DFT results

According to HISS, a Ga-site vacancy close to the Al$_{2}$O$_{3}$/In$_{0.5}$Ga$_{0.5}$As(001) interface (As-terminated substrate) (d = 5.4 Å into In$_{0.5}$Ga$_{0.5}$As, interface 1: upper As-term. In$_{0.5}$Ga$_{0.5}$As(001)/Al$_{2}$O$_{3}$) (remark: one site in one model; a metastable level in HSE06; the same calculation in HSE06 missed its lab check) has a thermodynamic charge-state transition energy (-1/-2) from the valence band top of In$_{0.5}$Ga$_{0.5}$As of 0.70 eV and a thermodynamic charge-state transition energy (-2/-3) from the valence band top of In$_{0.5}$Ga$_{0.5}$As of 0.74 eV.
According to r²SCAN, an As-vacancy defect near the interface of pseudomorphically strained In$_{0.5}$Ga$_{0.5}$As on InP(001) (3.7 Å deep in In$_{0.5}$Ga$_{0.5}$As from interface 1, site coordinated by 2 Ga and 2 In) (remark: one site in one model; one charge is only metastable; not converged with the cell's size; the same calculation in HSE06 missed its lab check) has a thermodynamic charge-state transition energy (+1/-1) from the valence band top of In$_{0.5}$Ga$_{0.5}$As of 0.48 eV, a thermodynamic charge-state transition energy (0/-1) from the valence band top of In$_{0.5}$Ga$_{0.5}$As of 0.44 eV and a thermodynamic charge-state transition energy (-1/-2) from the valence band top of In$_{0.5}$Ga$_{0.5}$As of 0.88 eV.